First-principles data

Measurements on BN (P63/mmc) find a formation enthalpy of -252.5 kJ/mol (hexagonal, 298 K). When h-BN (P6₃/mmc, no. 194) is calculated with DFT-HSE06 (remark: doubtful: it includes the strain energy of another functional's geometry), the enthalpy of formation is -1.32 eV atom⁻¹.
Experiment gives MgSe (zincblende, F-43m) a band gap of 4.0 eV. When rock-salt MgSe is calculated with DFT-r2SCAN, the calculated electronic band gap is 2.53 eV.
When ZnTe (F-43m, no. 216) (-1.2% uniaxial strain along [001]) is calculated with PET-OMat-S (machine-learned potential), the strain energy is 0.334 meV per atom and the axial stress under uniaxial loading (tensile positive) is -0.335 GPa.
We ran PET-OMat-S (machine-learned potential) on Zn₅CdSe₆ (P31m, no. 157) and found that its alloy formation enthalpy from the P63mc parent compounds CdSe and ZnSe is 4.967 meV per atom.
When Pb₃ZnS₃Te (Pm, no. 6) is calculated with SevenNet-0 (machine-learned potential), the volume is 33.0 A^3/atom.
When Ca₂AgPt₃ (R-3m, no. 166) is calculated with PET-OMat-S (machine-learned potential), the K0 is 107 GPa.
When MgTiRuIr (F-43m, no. 216) is calculated with DFT-PBEsol, the single-crystal elastic constant C44 is 94.40 GPa, the Poisson's ratio νH in the Hill approximation is 0.303, the vL (polycrystal) is 5.499 km s⁻¹, the vt (polycrystal) is 2.922 km s⁻¹ and the Debye temperature derived from elastic moduli is 400.2 K.
We ran DFT-HSE06 on MgVCl₆ (R-3, no. 148) and found that its total magnetic moment per atom is 0.12 μ_B/atom.
We ran DFT-r2SCAN on RuRhAl2 (Fm-3m) (on the lattice of RuNiAl2) and found that its mean distance to the closest neighbouring atom is 2.531 Å and its average Rh-site bond length (8 nearest neighbors) is 2.531 Å.
We ran HSE06@PBE on GaAl₃Sb₄ (P-4m2, no. 115) and found that its calculated electronic band gap is 1.39 eV.
We ran DFT-r2SCAN on KRhSe₂ (P-3m1, no. 164) and found that its conduction-band effective mass is 0.37 m₀.
We ran DFT-HSE06 on Ba₂Sn₃O₈ (C2/m, no. 12) (+1.5% biaxial strain in the (001) plane) and found that its volume is 16.4 A^3/atom.